[transition-state theory on r2SCAN+rVV10] bare Ru(0001), RuO4 adsorbed on a full inhibitor layer of 2,2,6,6-tetramethyl-3,5-heptanedione (enol) (bound by Hthd → C11H19O2* + ½ H2; 1.9 per nm²), 1.57 nm² cell (remark: not checked against measurements; the adsorbed precursor is ionized, so this holds only at about one per cell; with estimated vibrations): Arrhenius activation energy for molecular desorption (250 °C) = 0.95 eV, log10 of the prefactor of molecular desorption in s⁻¹ at 250 °C = 15.4, log10 of the first-order rate constant for molecular desorption in s⁻¹ at 150 °C = 4.1, log10 of the first-order rate constant for molecular desorption in s⁻¹ at 250 °C = 6.3, log10 of the first-order rate constant for molecular desorption in s⁻¹ at 350 °C = 7.7
[transition-state theory on r2SCAN+rVV10] a-HfO₂ (6.7 OH/nm²), tetrakis(dimethylamido)hafnium adsorbed on a full inhibitor layer of trimethoxy(phenyl)silane (bound by SiPh(OMe)3 + H* → SiC8H11O2* + CH4O; 2.5 per nm²), less one molecule per cell,, 1.19 nm² surface unit cell (remark: not checked against measurements; one patch of a glass that a learned potential made; the reference layer relaxed to a lower form; with estimated vibrations): Arrhenius activation energy for molecular desorption (250 °C) = 0.86 eV, log10 of the prefactor of molecular desorption in s⁻¹ at 250 °C = 19.1, log10 of the first-order rate constant for molecular desorption in s⁻¹ at 150 °C = 8.8, log10 of the first-order rate constant for molecular desorption in s⁻¹ at 250 °C = 10.8, log10 of the first-order rate constant for molecular desorption in s⁻¹ at 350 °C = 12.1
[transition-state theory on r2SCAN+rVV10] bare tungsten(110), HfCl4 adsorbed on a full inhibitor layer of dichlorodimethylsilane (bound by SiMe2Cl2 → SiC2H6* + 2 Cl*; 2.0 per nm²), 1.48 nm² surface unit cell (remark: not checked against measurements; the inhibitors move aside, over an unknown barrier; with estimated vibrations): Arrhenius activation energy for molecular desorption (250 °C) = 1.09 eV, log10 of the prefactor of molecular desorption in s⁻¹ at 250 °C = 18.3, log10 of the first-order rate constant for molecular desorption in s⁻¹ at 150 °C = 5.3, log10 of the first-order rate constant for molecular desorption in s⁻¹ at 250 °C = 7.8, log10 of the first-order rate constant for molecular desorption in s⁻¹ at 350 °C = 9.5
[transition-state theory on optB88-vdW//r2SCAN+rVV10] methyl-functionalized amorphous SiO₂ (model of SiOCH) with 2.8 Si-CH₃/nm² and 1.4 OH/nm², H2 adsorbed on a full inhibitor layer of HCOOH (bound by HCOOH + OH* → CHO2* + H2O; 1.4 per nm²), 1.45 nm² surface unit cell (remark: r2SCAN+rVV10 missed its lab check on layers' densities and losses; one patch of a glass that a learned potential made; the slab may have a lower form): Arrhenius activation energy for molecular desorption (250 °C) = 0.04 eV, log10 of the first-order rate constant for molecular desorption in s⁻¹ at 150 °C = 11.6, log10 of the first-order rate constant for molecular desorption in s⁻¹ at 250 °C = 11.7, log10 of the first-order rate constant for molecular desorption in s⁻¹ at 350 °C = 11.8, log10 of the first-order rate constant for molecular desorption in s⁻¹ at 450 °C = 11.8
[transition-state theory on r2SCAN+rVV10] pristine TiN(100), bis(ethylbenzene)molybdenum adsorbed on a full inhibitor layer of butanethiol (bound by BuSH → C4H9S* + ½ H2; 5.6 per nm²), less one molecule per cell,, 1.78 nm² surface unit cell (remark: not checked against measurements; a structure isn't fully relaxed; its electronic state is in doubt; the reference layer relaxed to a lower form; with estimated vibrations): Arrhenius activation energy for molecular desorption (250 °C) = 0.61 eV, log10 of the prefactor of molecular desorption in s⁻¹ at 250 °C = 18.4, log10 of the first-order rate constant for molecular desorption in s⁻¹ at 150 °C = 11.2, log10 of the first-order rate constant for molecular desorption in s⁻¹ at 250 °C = 12.6
[transition-state theory on optB88-vdW//r2SCAN+rVV10] amorphous Si₃N₄ surface with 4.3 NH₂ nm⁻² and 4.3 NH nm⁻², Mo(CO)6 adsorbed on a full inhibitor layer of butanoic acid (bound by nPrCOOH + NH2* → C4H7O2* + NH3; 4.3 per nm²), less one molecule per cell,, 1.16 nm² surface unit cell (remark: not checked against measurements; one patch of a glass that a learned potential made; the slab has a lower form; with estimated vibrations): Arrhenius activation energy for molecular desorption (250 °C) = 0.70 eV, log10 of the first-order rate constant for molecular desorption in s⁻¹ at 150 °C = 8.0, log10 of the first-order rate constant for molecular desorption in s⁻¹ at 250 °C = 9.6, log10 of the first-order rate constant for molecular desorption in s⁻¹ at 350 °C = 10.7
[transition-state theory on rev-vdW-DF2//r2SCAN+rVV10] bare copper(111), bis(ethylcyclopentadienyl)ruthenium adsorbed, 0.88 nm² surface unit cell (remark: this method missed its lab check on desorption): Arrhenius activation energy for molecular desorption (250 °C) = 0.83 eV, log10 of the first-order rate constant for molecular desorption in s⁻¹ at 150 °C = 6.8, log10 of the first-order rate constant for molecular desorption in s⁻¹ at 250 °C = 8.8, log10 of the first-order rate constant for molecular desorption in s⁻¹ at 350 °C = 10.0, log10 of the first-order rate constant for molecular desorption in s⁻¹ at 450 °C = 10.9
[transition-state theory on ωB97M-V//r2SCAN+rVV10] a-Al₂O₃ (7.2 OH/nm²), dicarbonyl(methylcyclopentadienyl)(nitrosyl)molybdenum adsorbed on a full inhibitor layer of bis(dimethylamino)dimethylsilane (bound by SiMe2(NMe2)2 + H* → SiC4H12N* + C2H7N; 1.8 per nm²), less one molecule per cell,, 1.11 nm² surface unit cell (remark: not checked against measurements; one patch of a glass that a learned potential made; the slab has a lower form; with estimated vibrations): Arrhenius activation energy for molecular desorption (250 °C) = 1.21 eV, log10 of the first-order rate constant for molecular desorption in s⁻¹ at 150 °C = 4.8, log10 of the first-order rate constant for molecular desorption in s⁻¹ at 250 °C = 7.6, log10 of the first-order rate constant for molecular desorption in s⁻¹ at 350 °C = 9.4
[transition-state theory on ωB97M-V//r2SCAN+rVV10] AlN(0001), with NH2 on three in four of the top Al atoms and NH3 on the rest, aniline adsorbed, 1.00 nm² cell (remark: not checked against measurements; the polar slab has an unscreened field): Arrhenius activation energy for molecular desorption (250 °C) = 0.62 eV, log10 of the first-order rate constant for molecular desorption in s⁻¹ at 150 °C = 9.3, log10 of the first-order rate constant for molecular desorption in s⁻¹ at 250 °C = 10.7, log10 of the first-order rate constant for molecular desorption in s⁻¹ at 350 °C = 11.7, log10 of the first-order rate constant for molecular desorption in s⁻¹ at 450 °C = 12.3
[transition-state theory on r2SCAN+rVV10] bare C54-TiSi2(001), MoO2Cl2 adsorbed on a full inhibitor layer of butanal (bound by butanal → C4H7O* + H*; 3.8 per nm²), 1.57 nm² cell (remark: not checked against measurements; other bonds change too; the reference layer relaxed to a lower form; the slab has a lower form; with estimated vibrations): Arrhenius activation energy for molecular desorption (400 °C) = 1.90 eV, log10 of the prefactor of molecular desorption in s⁻¹ at 400 °C = 17.9, log10 of the first-order rate constant for molecular desorption in s⁻¹ at 250 °C = -0.4, log10 of the first-order rate constant for molecular desorption in s⁻¹ at 400 °C = 3.7, log10 of the first-order rate constant for molecular desorption in s⁻¹ at 550 °C = 6.3
[transition-state theory on r2SCAN+rVV10] bare molybdenum(110), bis(ethylbenzene)molybdenum adsorbed on a full inhibitor layer of aniline (bound by aniline → C6H6N* + ½ H2; 2.6 per nm²), less one molecule per cell,, 1.54 nm² surface unit cell (remark: not checked against measurements; a structure isn't fully relaxed; with estimated vibrations): Arrhenius activation energy for molecular desorption (250 °C) = 1.71 eV, log10 of the prefactor of molecular desorption in s⁻¹ at 250 °C = 19.1, log10 of the first-order rate constant for molecular desorption in s⁻¹ at 150 °C = -1.3, log10 of the first-order rate constant for molecular desorption in s⁻¹ at 250 °C = 2.6, log10 of the first-order rate constant for molecular desorption in s⁻¹ at 350 °C = 5.2
[transition-state theory on rev-vdW-DF2//r2SCAN+rVV10] amorphous Ta2O5 with 4.7 OH per nm², MoCl5 adsorbed on a full inhibitor layer of acetic acid (bound by AcOH + OH* → C2H3O2* + H2O; 3.9 per nm²), 1.27 nm² cell (remark: not checked against measurements; one patch of a glass that a learned potential made; the slab has a lower form; with estimated vibrations): Arrhenius activation energy for molecular desorption (400 °C) = 1.11 eV, log10 of the first-order rate constant for molecular desorption in s⁻¹ at 250 °C = 6.2, log10 of the first-order rate constant for molecular desorption in s⁻¹ at 400 °C = 8.6, log10 of the first-order rate constant for molecular desorption in s⁻¹ at 550 °C = 10.1
[transition-state theory on optB88-vdW//r2SCAN+rVV10] amorphous MoO₃, OH coverage 4.1 nm⁻² (native MoOx model), tricarbonyl(trimethylenemethane)ruthenium adsorbed on a full inhibitor layer of acetic acid (bound by AcOH + OH* → C2H3O2* + H2O; 4.1 per nm²), 1.46 nm² surface unit cell (remark: not checked against measurements; a structure isn't fully relaxed; one patch of a glass that a learned potential made; the reference layer relaxed to a lower form; with estimated vibrations): Arrhenius activation energy for molecular desorption (250 °C) = 0.63 eV, log10 of the first-order rate constant for molecular desorption in s⁻¹ at 150 °C = 10.0, log10 of the first-order rate constant for molecular desorption in s⁻¹ at 250 °C = 11.5, log10 of the first-order rate constant for molecular desorption in s⁻¹ at 350 °C = 12.4
[transition-state theory on optB88-vdW//r2SCAN+rVV10] model of the native oxide film on cobalt, wurtzite CoO(0001) with bridging OH at a surface density of 5.7 nm⁻², MoO2Cl2 adsorbed on a full inhibitor layer of acetic acid (bound by AcOH + OH* → C2H3O2* + H2O; 5.7 per nm²), less one molecule per cell,, 1.40 nm² surface unit cell (remark: not checked against measurements; this method nearly closes the oxide's gap; with estimated vibrations): Arrhenius activation energy for molecular desorption (400 °C) = 1.87 eV, log10 of the first-order rate constant for molecular desorption in s⁻¹ at 250 °C = -0.8, log10 of the first-order rate constant for molecular desorption in s⁻¹ at 400 °C = 3.3, log10 of the first-order rate constant for molecular desorption in s⁻¹ at 550 °C = 5.8
[transition-state theory on rev-vdW-DF2//r2SCAN+rVV10] amorphous WO3 with 4.1 OH per nm² (a model of tungsten's native oxide), tricarbonyl(trimethylenemethane)ruthenium adsorbed on a full inhibitor layer of (dimethylamino)trimethylsilane (bound by SiMe3(NMe2) + H* → SiC3H9* + C2H7N; 2.7 per nm²), less one molecule per cell,, 1.46 nm² cell (remark: not checked against measurements; one patch of a glass that a learned potential made; with estimated vibrations): Arrhenius activation energy for molecular desorption (250 °C) = 0.52 eV, log10 of the first-order rate constant for molecular desorption in s⁻¹ at 150 °C = 11.3, log10 of the first-order rate constant for molecular desorption in s⁻¹ at 250 °C = 12.5
[transition-state theory on optB88-vdW//r2SCAN+rVV10] hydroxylated monoclinic ZrO₂(1̄11) facet bearing 4.5 bridging OH groups per square nanometer, tricarbonyl(trimethylenemethane)ruthenium adsorbed on a full inhibitor layer of butanal (bound by butanal + H* → C4H9O*; 3.0 per nm²), less one molecule per cell,, 1.33 nm² surface unit cell (remark: not checked against measurements; with estimated vibrations): Arrhenius activation energy for molecular desorption (250 °C) = 1.07 eV, log10 of the first-order rate constant for molecular desorption in s⁻¹ at 150 °C = 5.5, log10 of the first-order rate constant for molecular desorption in s⁻¹ at 250 °C = 8.0, log10 of the first-order rate constant for molecular desorption in s⁻¹ at 350 °C = 9.6
[transition-state theory on rev-vdW-DF2//r2SCAN+rVV10] Cu2O(100) with 5.6 bridging OH per nm² (a model of copper's native oxide), MoCl5 adsorbed on a full inhibitor layer of bis(dimethylamino)dimethylsilane (bound by SiMe2(NMe2)2 + H* → SiC4H12N* + C2H7N; 1.4 per nm²), 1.43 nm² cell (remark: not checked against measurements; with estimated vibrations): Arrhenius activation energy for molecular desorption (400 °C) = 1.49 eV, log10 of the first-order rate constant for molecular desorption in s⁻¹ at 250 °C = 2.5, log10 of the first-order rate constant for molecular desorption in s⁻¹ at 400 °C = 5.7, log10 of the first-order rate constant for molecular desorption in s⁻¹ at 550 °C = 7.8
[transition-state theory on optB88-vdW//r2SCAN+rVV10] a-Si₂N₂O with NH₂, OH and NH surface densities of 1.7, 3.4 and 3.4 nm⁻², SiCl4 adsorbed, 1.18 nm² surface unit cell (remark: not checked against measurements; one patch of a glass that a learned potential made; the slab has a lower form): Arrhenius activation energy for molecular desorption (250 °C) = 0.44 eV, log10 of the first-order rate constant for molecular desorption in s⁻¹ at 150 °C = 10.4, log10 of the first-order rate constant for molecular desorption in s⁻¹ at 250 °C = 11.4, log10 of the first-order rate constant for molecular desorption in s⁻¹ at 350 °C = 12.1, log10 of the first-order rate constant for molecular desorption in s⁻¹ at 450 °C = 12.5